DFT results

gas-phase proton-transfer reaction NbCl₅ + N₂H₄ → Nb(NH₂NH)Cl₄ + HCl / ωB97M-V//ωB97X-D3(BJ) / Eckart tunneling factor at the highest transition state (100 °C): 1 / Eckart tunneling factor at the highest transition state (200 °C): 1 / Eckart tunneling factor at the highest transition state (300 °C): 1 / Eckart tunneling factor at the highest transition state (400 °C): 1
gas-phase ligand exchange Nb((CH3)3CN)(N(CH3)2)3 + AlH3 → NbH((CH3)3CN)(N(CH3)2)2 + AlH2(N(CH3)2) / ωB97M-V//ωB97X-D3(BJ) / Eckart tunneling factor at the highest transition state (100 °C): 1 / Eckart tunneling factor at the highest transition state (200 °C): 1 / Eckart tunneling factor at the highest transition state (300 °C): 1 / Eckart tunneling factor at the highest transition state (400 °C): 1
gas-phase protolysis Rh(EtCp)(CO)2 + HI → RhI(CO)2 + EtCpH, EtCpH: 1-ethylcyclopentadiene / ωB97M-V//ωB97X-D3(BJ) / Eckart tunneling factor at the highest transition state (100 °C): 1.6 / Eckart tunneling factor at the highest transition state (200 °C): 1.4 / Eckart tunneling factor at the highest transition state (300 °C): 1.3 / Eckart tunneling factor at the highest transition state (400 °C): 1.2
gas-phase reaction CoCp(CO)2 + Si(CH3)(OSiH3)3 → Co(CH3)(CO)2 + Si(OSiH3)3(cyclo[CHCHCHCHCH]), second reactant: a molecular model of a methyl; surface modeled: a low-k organosilicate / ωB97M-V//ωB97X-D3(BJ) / Eckart tunneling factor at the highest transition state (100 °C, triplet path): 1 / Eckart tunneling factor at the highest transition state (200 °C, triplet path): 1 / Eckart tunneling factor at the highest transition state (300 °C, triplet path): 1 / Eckart tunneling factor at the highest transition state (400 °C, triplet path): 1
the gas-phase silylation BCl3 + SiH4 → BCl2SiH3 + HCl / ωB97M-V//ωB97X-D3(BJ) / Eckart tunneling factor at the highest transition state (100 °C): 1.8 / Eckart tunneling factor at the highest transition state (200 °C): 1.4 / Eckart tunneling factor at the highest transition state (300 °C): 1.3 / Eckart tunneling factor at the highest transition state (400 °C): 1.2
gas-phase formation of Si(CH₃)(OCH₃)₃ and Al(CH₃O)(CH₃)₂ from Si(OCH₃)₄ and Al(CH₃)₃ via ligand exchange / ωB97M-V//ωB97X-D3(BJ) / Eckart tunneling factor at the highest transition state (100 °C): 1 / Eckart tunneling factor at the highest transition state (200 °C): 1 / Eckart tunneling factor at the highest transition state (300 °C): 1 / Eckart tunneling factor at the highest transition state (400 °C): 1
gas-phase addition reaction of MoO₂Cl₂ with BCl₃ giving MoO(BCl₂O)Cl₃ / ωB97M-V//ωB97X-D3(BJ) / Eckart tunneling factor at the highest transition state (100 °C): 1 / Eckart tunneling factor at the highest transition state (200 °C): 1 / Eckart tunneling factor at the highest transition state (300 °C): 1 / Eckart tunneling factor at the highest transition state (400 °C): 1
gas-phase addition reaction of MoOCl₃ with SiH₄ giving Mo(SiH₃)(OH)Cl₃ / ωB97M-V//ωB97X-D3(BJ) / Eckart tunneling factor at the highest transition state (100 °C): 6.1 / Eckart tunneling factor at the highest transition state (200 °C): 2.7 / Eckart tunneling factor at the highest transition state (300 °C): 1.9 / Eckart tunneling factor at the highest transition state (400 °C): 1.6
gas-phase proton-transfer reaction SiCl₄ + N₂H₄ → SiCl₃NHNH₂ + HCl / ωB97M-V//ωB97X-D3(BJ) / Eckart tunneling factor at the highest transition state (100 °C): 1 / Eckart tunneling factor at the highest transition state (200 °C): 1 / Eckart tunneling factor at the highest transition state (300 °C): 1 / Eckart tunneling factor at the highest transition state (400 °C): 1
gas-phase formation of GeH₃N(CH₃)₂ and SiH₄ from GeH₄ and SiH₃N(CH₃)₂ via ligand exchange / ωB97M-V//ωB97X-D3(BJ) / Eckart tunneling factor at the highest transition state (100 °C): 1.1 / Eckart tunneling factor at the highest transition state (200 °C): 1 / Eckart tunneling factor at the highest transition state (300 °C): 1 / Eckart tunneling factor at the highest transition state (400 °C): 1
gas-phase reaction Hf(CH3O)3Cp + cyclo[OSiH2OSiH2OSiH2] → Hf(OSiH2OSiH2OSiH2OCH3)(CH3O)2Cp, second reactant: a molecular model of a siloxane ring of three Si; surface modeled: silica / ωB97M-V//ωB97X-D3(BJ) / Eckart tunneling factor at the highest transition state (100 °C): 1 / Eckart tunneling factor at the highest transition state (200 °C): 1 / Eckart tunneling factor at the highest transition state (300 °C): 1 / Eckart tunneling factor at the highest transition state (400 °C): 1
gas-phase reaction Al(CH3CH(CH3)O)(CH3)2 + Si(OCH3)(OSiH3)3 → Al(OSi(OSiH3)3)(CH3CH(CH3)O)(CH3) + C2H6, second reactant: a molecular model of a methoxy group; surface modeled: silica / ωB97M-V//ωB97X-D3(BJ) / Eckart tunneling factor at the highest transition state (100 °C): 1.4 / Eckart tunneling factor at the highest transition state (200 °C): 1.2 / Eckart tunneling factor at the highest transition state (300 °C): 1.1 / Eckart tunneling factor at the highest transition state (400 °C): 1.1
formation of Ir(SiH₃)₂(acac)(cod) from Ir(acac)(cod) and Si₂H₆ by gas-phase oxidative addition, acac: acetylacetonate, cod: 1,5-cyclooctadiene / ωB97M-V//ωB97X-D3(BJ) / Eckart tunneling factor at the highest transition state (100 °C): 1 / Eckart tunneling factor at the highest transition state (200 °C): 1 / Eckart tunneling factor at the highest transition state (300 °C): 1 / Eckart tunneling factor at the highest transition state (400 °C): 1
gas-phase formation of TaHBr₄ and SiH₃SiH₂Br from TaBr₅ and Si₂H₆ via ligand exchange / ωB97M-V//ωB97X-D3(BJ) / Eckart tunneling factor at the highest transition state (100 °C): 1 / Eckart tunneling factor at the highest transition state (200 °C): 1 / Eckart tunneling factor at the highest transition state (300 °C): 1 / Eckart tunneling factor at the highest transition state (400 °C): 1
gas-phase reaction SiCl3(CH2CH2CH3) + cyclo[NHSiH2NHSiH2] → SiCl2(CH2CH2CH3)(NHSiH2NHSiH2Cl), second reactant: a molecular model of a silazane ring of two Si; surface modeled: silicon nitride / ωB97M-V//ωB97X-D3(BJ) / Eckart tunneling factor at the highest transition state (100 °C): 1 / Eckart tunneling factor at the highest transition state (200 °C): 1 / Eckart tunneling factor at the highest transition state (300 °C): 1 / Eckart tunneling factor at the highest transition state (400 °C): 1
gas-phase abstraction Ir(EtCp)(chd) + H → Ir(cyclo[C(CHCH3)CHCHCHCH])(chd) + H2, chd: 1,3-cyclohexadiene / ωB97M-V//ωB97X-D3(BJ) / Eckart tunneling factor at the highest transition state (100 °C): 3.5 / Eckart tunneling factor at the highest transition state (200 °C): 2.2 / Eckart tunneling factor at the highest transition state (300 °C): 1.7 / Eckart tunneling factor at the highest transition state (400 °C): 1.5
the gas-phase silylation SiH2Cl2 + SiH4 → SiH3SiH2Cl + HCl / ωB97M-V//ωB97X-D3(BJ) / Eckart tunneling factor at the highest transition state (100 °C): 1.8 / Eckart tunneling factor at the highest transition state (200 °C): 1.4 / Eckart tunneling factor at the highest transition state (300 °C): 1.3 / Eckart tunneling factor at the highest transition state (400 °C): 1.2
gas-phase proton-transfer reaction TaF₅ + HCOOH → Ta(HCOO)F₄ + HF / ωB97M-V//ωB97X-D3(BJ) / Eckart tunneling factor at the highest transition state (100 °C): 1 / Eckart tunneling factor at the highest transition state (200 °C): 1 / Eckart tunneling factor at the highest transition state (300 °C): 1 / Eckart tunneling factor at the highest transition state (400 °C): 1
the gas-phase protolysis Ru(C2H5)Cp(CO)2 + N2H4 → Ru(NH2NH)(C2H5)(CO)2 + CpH / ωB97M-V//ωB97X-D3(BJ) / Eckart tunneling factor at the highest transition state (100 °C): 1 / Eckart tunneling factor at the highest transition state (200 °C): 1 / Eckart tunneling factor at the highest transition state (300 °C): 1 / Eckart tunneling factor at the highest transition state (400 °C): 1
gas-phase protolysis Ru(C2H5)Cp(CO)2 + HI → Ru(C2H5)I(CO)2 + CpH / ωB97M-V//ωB97X-D3(BJ) / Eckart tunneling factor at the highest transition state (100 °C): 1.1 / Eckart tunneling factor at the highest transition state (200 °C): 1.1 / Eckart tunneling factor at the highest transition state (300 °C): 1.1 / Eckart tunneling factor at the highest transition state (400 °C): 1
the gas-phase oxidative addition RhCl(CO) + CH3CH2I → Rh(C2H5)ClI(CO) / ωB97M-V//ωB97X-D3(BJ) / Eckart tunneling factor at the highest transition state (100 °C, singlet path): 1 / Eckart tunneling factor at the highest transition state (200 °C, singlet path): 1 / Eckart tunneling factor at the highest transition state (300 °C, singlet path): 1 / Eckart tunneling factor at the highest transition state (400 °C, singlet path): 1
homogeneous gas reaction NbCl₅ + CH₃ → NbCl₄ + CH₃Cl (abstraction route) / ωB97M-V//ωB97X-D3(BJ) / Eckart tunneling factor at the highest transition state (100 °C): 1.2 / Eckart tunneling factor at the highest transition state (200 °C): 1.1 / Eckart tunneling factor at the highest transition state (300 °C): 1.1 / Eckart tunneling factor at the highest transition state (400 °C): 1.1
the gas-phase protolysis MoOCl4 + HCOOH → MoO(HCOO)Cl3 + HCl / ωB97M-V//ωB97X-D3(BJ) / Eckart tunneling factor at the highest transition state (100 °C): 1 / Eckart tunneling factor at the highest transition state (200 °C): 1 / Eckart tunneling factor at the highest transition state (300 °C): 1 / Eckart tunneling factor at the highest transition state (400 °C): 1
gas-phase silylation SiHCl3 + SiHCl3 → SiHCl2SiCl3 + HCl / ωB97M-V//ωB97X-D3(BJ) / Eckart tunneling factor at the highest transition state (100 °C): 2.2 / Eckart tunneling factor at the highest transition state (200 °C): 1.6 / Eckart tunneling factor at the highest transition state (300 °C): 1.4 / Eckart tunneling factor at the highest transition state (400 °C): 1.2